Calculated properties

| formula | system | method | remark | d_N-Hf (new bond, product state) [Å] |
|---|---|---|---|---|
| F-terminated amorphous HfO₂ (6.7 F nm⁻²) | reaction F* + HfCp(NMe2)3 → NMe2* + Hf(C5H5)F(NMe2)2 (HfCp(NMe2)3 = (cyclopentadienyl)tris(dimethylamido)hafnium), surface cell area 1.19 nm² | r²SCAN+rVV10 | one patch of a glass that a learned potential made; the slab has a lower form | 2.01 |